Computed values

r²SCAN run on Ta2Rh5Ge (space group No. 123) finished: spin polarisation of the current, negative for the minority spin = 0.00 %, lowest plasma frequency of any direction = 3.82 eV, highest plasma frequency of any direction = 5.48 eV, resistivity times mean free path = 11.8 10⁻¹⁶ Ω m², resistivity times mean free path, along the best axis = 8.3 10⁻¹⁶ Ω m², resistivity times mean free path, along the worst axis = 15.0 10⁻¹⁶ Ω m²
r²SCAN run on ScCu3Al2 (space group P-3m1) finished: spin polarisation of the current, negative for the minority spin = 0.00 %, lowest plasma frequency of any direction = 5.17 eV, highest plasma frequency of any direction = 5.80 eV, resistivity times mean free path = 11.7 10⁻¹⁶ Ω m², resistivity times mean free path, along the best axis = 10.9 10⁻¹⁶ Ω m², resistivity times mean free path, along the worst axis = 12.1 10⁻¹⁶ Ω m²